{"compound": "ruthenium aluminide", "space_group": "No. 221", "system": "0.2 at.% excess Ru", "method": "r2SCAN + dilute-defect thermodynamics", "remark": "this method missed its lab check on diffusion in compounds; uses lower magnetic states in which it wasn't relaxed", "Q_eff (E_f + Em) for diffusion via Al vacancies at 300 °C [eV]": 4.73, "Q_eff (E_f + Em) for diffusion via Ru vacancies at 300 °C [eV]": 4.08, "apparent diffusion activation energy at 300 °C, Al antisite–vacancy complex mechanism, formation plus migration [eV]": 6.10, "apparent diffusion activation energy at 300 °C, Ru antisite–vacancy complex mechanism, formation plus migration [eV]": 4.45, "effective activation energy for diffusion via the Ru interstitial at 300 °C (formation + migration) [eV]": 4.86}
{"compound": "Ru2Al3", "space_group": "No. 139", "system": "0.2 at.% excess Ru", "method": "r2SCAN + dilute-defect thermodynamics", "remark": "this method missed its lab check on diffusion in compounds; a lower path may exist; uses lower magnetic states in which it wasn't relaxed", "Ea,eff for V_Al-mediated diffusion along [001] at 300 °C (formation + migration) [eV]": 3.69, "Ea,eff for V_Ru-mediated diffusion along [001] at 300 °C (formation + migration) [eV]": 9.82, "apparent c-axis diffusion activation energy at 300 °C, Ru antisite–vacancy complex mechanism, formation plus migration [eV]": 3.82, "effective Ea of diffusion by the divacancy mechanism at 300 °C, c direction, sum of formation and migration energies [eV]": 6.40, "effective diffusion activation energy, interstitial Al, c direction, 300 °C, including formation and migration contributions [eV]": 7.96, "effective diffusion activation energy, interstitial Ru, c direction, 300 °C, including formation and migration contributions [eV]": 5.65}
{"compound": "Al3Y", "space_group": "No. 194", "system": "0.2 at.% excess Y", "method": "RPBE + dilute-defect thermodynamics", "remark": "the same calculation in r2SCAN missed its lab check on diffusion in compounds", "Ea,eff for V_Al-mediated diffusion along [001] at 300 °C (formation + migration) [eV]": 1.60, "apparent c-axis diffusion activation energy at 300 °C, Al antisite–vacancy complex mechanism, formation plus migration [eV]": 10.00, "apparent c-axis diffusion activation energy at 300 °C, Y antisite–vacancy complex mechanism, formation plus migration [eV]": 1.34, "effective diffusion activation energy, interstitial Al, c direction, 300 °C, including formation and migration contributions [eV]": 3.94}
{"compound": "Ni5Al3", "space_group": "No. 65", "system": "0.2 at.% excess Ni, with the a axis shorter than b", "method": "r2SCAN + dilute-defect thermodynamics", "remark": "this method missed its lab check on diffusion in compounds", "Ea,eff(V_Al, ∥b, 300 °C), formation + migration [eV]": 3.41, "Ea,eff(V_Ni, ∥b, 300 °C), formation + migration [eV]": 2.67, "Ea^eff (Ni_i, b axis, 300 °C), formation + migration [eV]": 4.10}
{"compound": "Al2Sc", "space_group": "No. 227", "system": "0.2 at.% excess Al", "method": "r2SCAN + dilute-defect thermodynamics", "remark": "this method missed its lab check on diffusion in compounds", "Q_eff (E_f + Em) for diffusion via Al vacancies at 300 °C [eV]": 2.76, "Q_eff (E_f + Em) for diffusion via Sc vacancies at 300 °C [eV]": 1.88, "apparent diffusion activation energy at 300 °C, Al antisite–vacancy complex mechanism, formation plus migration [eV]": 2.28, "apparent diffusion activation energy at 300 °C, Sc antisite–vacancy complex mechanism, formation plus migration [eV]": 5.98, "effective diffusion activation energy at 300 °C, divacancy mechanism, including formation and migration terms [eV]": 3.70}
{"compound": "HfAl", "space_group": "No. 63", "system": "0.2 at.% excess Al", "method": "RPBE + dilute-defect thermodynamics", "remark": "the same calculation in r2SCAN missed its lab check on diffusion in compounds", "Ea,eff for V_Al-mediated diffusion along [001] at 300 °C (formation + migration) [eV]": 3.49, "Ea,eff for V_Hf-mediated diffusion along [001] at 300 °C (formation + migration) [eV]": 3.73, "apparent c-axis diffusion activation energy at 300 °C, Hf antisite–vacancy complex mechanism, formation plus migration [eV]": 5.61, "effective diffusion activation energy, interstitial Al, c direction, 300 °C, including formation and migration contributions [eV]": 3.80, "effective diffusion activation energy, interstitial Hf, c direction, 300 °C, including formation and migration contributions [eV]": 5.69}
{"compound": "Cu3Al", "space_group": "No. 59", "system": "0.2 at.% excess Cu, with the a axis shorter than b", "method": "RPBE + dilute-defect thermodynamics", "remark": "the same calculation in r2SCAN missed its lab check on diffusion in compounds", "Ea,eff for V_Al-mediated diffusion along [001] at 300 °C (formation + migration) [eV]": 4.72, "Ea,eff for V_Cu-mediated diffusion along [001] at 300 °C (formation + migration) [eV]": 1.69, "effective diffusion activation energy, interstitial Cu, c direction, 300 °C, including formation and migration contributions [eV]": 2.92}
{"compound": "Pd2Al3", "space_group": "No. 164", "system": "0.2 at.% excess Pd", "method": "RPBE + dilute-defect thermodynamics", "remark": "the same calculation in r2SCAN missed its lab check on diffusion in compounds", "effective Ea of diffusion by the Al vacancy mechanism at 300 °C, basal plane, sum of formation and migration energies [eV]": 2.34, "effective Ea of diffusion by the Pd vacancy mechanism at 300 °C, basal plane, sum of formation and migration energies [eV]": 3.20, "basal-plane apparent activation energy for diffusion by the Al interstitial mechanism at 300 °C, formation plus migration [eV]": 1.63, "basal-plane apparent activation energy for diffusion by the Pd interstitial mechanism at 300 °C, formation plus migration [eV]": 1.86}
{"compound": "Al2Y", "space_group": "No. 227", "system": "0.2 at.% excess Y", "method": "r2SCAN + dilute-defect thermodynamics", "remark": "this method missed its lab check on diffusion in compounds", "Q_eff (E_f + Em) for diffusion via Al vacancies at 300 °C [eV]": 1.98, "Q_eff (E_f + Em) for diffusion via Y vacancies at 300 °C [eV]": 3.74, "apparent diffusion activation energy at 300 °C, Al antisite–vacancy complex mechanism, formation plus migration [eV]": 8.60, "apparent diffusion activation energy at 300 °C, Y antisite–vacancy complex mechanism, formation plus migration [eV]": 2.04, "effective diffusion activation energy at 300 °C, divacancy mechanism, including formation and migration terms [eV]": 4.77, "effective activation energy for diffusion via the Al interstitial at 300 °C (formation + migration) [eV]": 4.83}
{"compound": "Mo3Al", "space_group": "No. 223", "system": "0.2 at.% excess Mo", "method": "RPBE + dilute-defect thermodynamics", "remark": "the same calculation in r2SCAN missed its lab check on diffusion in compounds", "Q_eff (E_f + Em) for diffusion via Al vacancies at 300 °C [eV]": 5.74, "Q_eff (E_f + Em) for diffusion via Mo vacancies at 300 °C [eV]": 4.69, "apparent diffusion activation energy at 300 °C, Al antisite–vacancy complex mechanism, formation plus migration [eV]": 8.19, "apparent diffusion activation energy at 300 °C, Mo antisite–vacancy complex mechanism, formation plus migration [eV]": 5.44, "effective activation energy for diffusion via the Al interstitial at 300 °C (formation + migration) [eV]": 7.75, "effective activation energy for diffusion via the Mo interstitial at 300 °C (formation + migration) [eV]": 7.14}
{"compound": "platinum dialuminide", "space_group": "No. 225", "system": "0.2 at.% excess Al", "method": "PBEsol + dilute-defect thermodynamics", "remark": "the same calculation in r2SCAN missed its lab check on diffusion in compounds", "Q_eff (E_f + Em) for diffusion via Al vacancies at 300 °C [eV]": 3.49, "effective diffusion activation energy at 300 °C, divacancy mechanism, including formation and migration terms [eV]": 4.03, "effective activation energy for diffusion via the Al interstitial at 300 °C (formation + migration) [eV]": 1.29, "effective activation energy for diffusion via the Pt interstitial at 300 °C (formation + migration) [eV]": 3.59}
{"compound": "Al3V", "space_group": "I4/mmm", "system": "0.2 at.% excess V, D022 structure", "method": "r2SCAN + dilute-defect thermodynamics", "remark": "this method missed its lab check on diffusion in compounds", "Ea,eff for V_Al-mediated diffusion along [001] at 300 °C (formation + migration) [eV]": 2.88}
{"compound": "Pt2Al3", "space_group": "No. 164", "system": "0.2 at.% excess Al", "method": "RPBE + dilute-defect thermodynamics", "remark": "the same calculation in r2SCAN missed its lab check on diffusion in compounds", "Ea,eff for V_Al-mediated diffusion along [001] at 300 °C (formation + migration) [eV]": 3.24, "effective diffusion activation energy, interstitial Al, c direction, 300 °C, including formation and migration contributions [eV]": 1.26}
{"compound": "ZrAl", "space_group": "No. 63", "system": "0.2 at.% excess Al", "method": "PBEsol + dilute-defect thermodynamics", "remark": "the same calculation in r2SCAN missed its lab check on diffusion in compounds; a lower path may exist", "Ea,eff(V_Al, ∥b, 300 °C), formation + migration [eV]": 7.42, "Q_eff ∥ b (300 °C, Al antisite-vacancy pair, formation + migration) [eV]": 3.88, "Q_eff ∥ b (300 °C, Zr antisite-vacancy pair, formation + migration) [eV]": 6.74, "total effective activation energy along b for diffusion by vacancy pairs (divacancies) at 300 °C, formation plus migration [eV]": 6.44}
{"compound": "Os2Al3", "space_group": "I4/mmm", "system": "0.2 at.% excess Os", "method": "RPBE + dilute-defect thermodynamics", "remark": "the same calculation in r2SCAN missed its lab check on diffusion in compounds; uses lower magnetic states in which it wasn't relaxed", "effective Ea of diffusion by the Al vacancy mechanism at 300 °C, basal plane, sum of formation and migration energies [eV]": 2.53, "Q_eff ⊥ c (300 °C, Al antisite-vacancy pair, formation + migration) [eV]": 6.71, "Q_eff ⊥ c (300 °C, Os antisite-vacancy pair, formation + migration) [eV]": 2.45, "basal-plane apparent activation energy for diffusion by the Al interstitial mechanism at 300 °C, formation plus migration [eV]": 5.33}
{"compound": "Al3Li", "space_group": "No. 221", "system": "0.2 at.% excess Al", "method": "r2SCAN + dilute-defect thermodynamics", "remark": "this method missed its lab check on diffusion in compounds", "Q_eff (E_f + Em) for diffusion via Al vacancies at 300 °C [eV]": 1.68, "apparent diffusion activation energy at 300 °C, Al antisite–vacancy complex mechanism, formation plus migration [eV]": 2.02, "apparent diffusion activation energy at 300 °C, Li antisite–vacancy complex mechanism, formation plus migration [eV]": 2.03, "effective diffusion activation energy at 300 °C, divacancy mechanism, including formation and migration terms [eV]": 2.04, "effective activation energy for diffusion via the Al interstitial at 300 °C (formation + migration) [eV]": 2.46, "effective activation energy for diffusion via the Li interstitial at 300 °C (formation + migration) [eV]": 2.44}
{"compound": "zirconium trialuminide", "space_group": "No. 139", "system": "0.2 at.% excess Zr, D023 structure", "method": "PBEsol + dilute-defect thermodynamics", "remark": "the same calculation in r2SCAN missed its lab check on diffusion in compounds", "effective Ea of diffusion by the Al vacancy mechanism at 300 °C, basal plane, sum of formation and migration energies [eV]": 2.17, "effective Ea of diffusion by the Zr vacancy mechanism at 300 °C, basal plane, sum of formation and migration energies [eV]": 6.22, "Q_eff ⊥ c (300 °C, Zr antisite-vacancy pair, formation + migration) [eV]": 2.31, "basal-plane apparent activation energy for diffusion by the Al interstitial mechanism at 300 °C, formation plus migration [eV]": 3.47, "basal-plane apparent activation energy for diffusion by the Zr interstitial mechanism at 300 °C, formation plus migration [eV]": 4.24}
{"compound": "Al8Mo3", "space_group": "No. 12", "system": "0.2 at.% excess Al, cell with β = 101°", "method": "RPBE + dilute-defect thermodynamics", "remark": "the same calculation in r2SCAN missed its lab check on diffusion in compounds", "effective diffusion activation energy along [100] at 300 °C, Al vacancy mechanism, sum of formation and migration energies [eV]": 3.44, "Ea,eff(Al_i, ∥a, 300 °C), formation plus migration [eV]": 4.35}
{"compound": "titanium trialuminide", "space_group": "No. 139", "system": "0.2 at.% excess Al, D022 structure", "method": "RPBE + dilute-defect thermodynamics", "remark": "the same calculation in r2SCAN missed its lab check on diffusion in compounds", "Ea,eff for V_Al-mediated diffusion along [001] at 300 °C (formation + migration) [eV]": 3.56, "apparent c-axis diffusion activation energy at 300 °C, Al antisite–vacancy complex mechanism, formation plus migration [eV]": 4.28, "apparent c-axis diffusion activation energy at 300 °C, Ti antisite–vacancy complex mechanism, formation plus migration [eV]": 6.28, "effective diffusion activation energy, interstitial Al, c direction, 300 °C, including formation and migration contributions [eV]": 3.27, "effective diffusion activation energy, interstitial Ti, c direction, 300 °C, including formation and migration contributions [eV]": 6.07}
{"compound": "Al3Ni", "space_group": "No. 62", "system": "0.2 at.% excess Ni", "method": "PBEsol + dilute-defect thermodynamics", "remark": "the same calculation in r2SCAN missed its lab check on diffusion in compounds", "effective diffusion activation energy along [100] at 300 °C, Al vacancy mechanism, sum of formation and migration energies [eV]": 1.88, "Ea,eff(Al_i, ∥a, 300 °C), formation plus migration [eV]": 2.99, "Ea,eff(Ni_i, ∥a, 300 °C), formation plus migration [eV]": 1.72}
{"compound": "purple gold", "space_group": "No. 225", "system": "0.2 at.% excess Au", "method": "r2SCAN + dilute-defect thermodynamics", "remark": "this method missed its lab check on diffusion in compounds", "Q_eff (E_f + Em) for diffusion via Al vacancies at 300 °C [eV]": 2.19, "Q_eff (E_f + Em) for diffusion via Au vacancies at 300 °C [eV]": 5.05, "apparent diffusion activation energy at 300 °C, Al antisite–vacancy complex mechanism, formation plus migration [eV]": 7.42, "apparent diffusion activation energy at 300 °C, Au antisite–vacancy complex mechanism, formation plus migration [eV]": 1.97, "effective activation energy for diffusion via the Al interstitial at 300 °C (formation + migration) [eV]": 3.21, "effective activation energy for diffusion via the Au interstitial at 300 °C (formation + migration) [eV]": 1.94}
{"compound": "CuAl", "space_group": "C2/m", "system": "0.2 at.% excess Cu, cell with β = 125°", "method": "PBEsol + dilute-defect thermodynamics", "remark": "the same calculation in r2SCAN missed its lab check on diffusion in compounds", "Ea,eff for V_Al-mediated diffusion along [001] at 300 °C (formation + migration) [eV]": 1.72, "Ea,eff for V_Cu-mediated diffusion along [001] at 300 °C (formation + migration) [eV]": 1.92, "effective diffusion activation energy, interstitial Al, c direction, 300 °C, including formation and migration contributions [eV]": 2.26, "effective diffusion activation energy, interstitial Cu, c direction, 300 °C, including formation and migration contributions [eV]": 1.90}
{"compound": "niobium trialuminide", "space_group": "No. 139", "system": "0.2 at.% excess Al, D022 structure", "method": "r2SCAN + dilute-defect thermodynamics", "remark": "this method missed its lab check on diffusion in compounds", "Ea,eff for V_Al-mediated diffusion along [001] at 300 °C (formation + migration) [eV]": 4.03, "apparent c-axis diffusion activation energy at 300 °C, Al antisite–vacancy complex mechanism, formation plus migration [eV]": 6.12, "effective diffusion activation energy, interstitial Al, c direction, 300 °C, including formation and migration contributions [eV]": 4.85}
{"compound": "Al5Mo", "space_group": "No. 167", "system": "0.2 at.% excess Mo", "method": "RPBE + dilute-defect thermodynamics", "remark": "the same calculation in r2SCAN missed its lab check on diffusion in compounds", "Ea,eff for V_Al-mediated diffusion along [001] at 300 °C (formation + migration) [eV]": 1.01, "apparent c-axis diffusion activation energy at 300 °C, Al antisite–vacancy complex mechanism, formation plus migration [eV]": 9.79, "apparent c-axis diffusion activation energy at 300 °C, Mo antisite–vacancy complex mechanism, formation plus migration [eV]": 2.42}
{"compound": "Al2Ti", "space_group": "No. 65", "system": "0.2 at.% excess Ti, with the a axis shorter than b", "method": "RPBE + dilute-defect thermodynamics", "remark": "the same calculation in r2SCAN missed its lab check on diffusion in compounds", "effective diffusion activation energy along [100] at 300 °C, Al vacancy mechanism, sum of formation and migration energies [eV]": 2.21, "effective diffusion activation energy along [100] at 300 °C, Ti vacancy mechanism, sum of formation and migration energies [eV]": 4.17, "effective activation energy for diffusion along a via the Al antisite-vacancy pair at 300 °C (formation + migration) [eV]": 6.10, "effective activation energy for diffusion along a via the Ti antisite-vacancy pair at 300 °C (formation + migration) [eV]": 2.27, "Ea,eff(Al_i, ∥a, 300 °C), formation plus migration [eV]": 4.01}
{"compound": "Zr4Al3", "space_group": "No. 191", "system": "0.2 at.% excess Al", "method": "PBEsol + dilute-defect thermodynamics", "remark": "the same calculation in r2SCAN missed its lab check on diffusion in compounds; a lower path may exist", "Ea,eff for V_Al-mediated diffusion along [001] at 300 °C (formation + migration) [eV]": 9.15, "apparent c-axis diffusion activation energy at 300 °C, Zr antisite–vacancy complex mechanism, formation plus migration [eV]": 10.51, "effective Ea of diffusion by the divacancy mechanism at 300 °C, c direction, sum of formation and migration energies [eV]": 6.43, "effective diffusion activation energy, interstitial Al, c direction, 300 °C, including formation and migration contributions [eV]": 4.26, "effective diffusion activation energy, interstitial Zr, c direction, 300 °C, including formation and migration contributions [eV]": 6.05}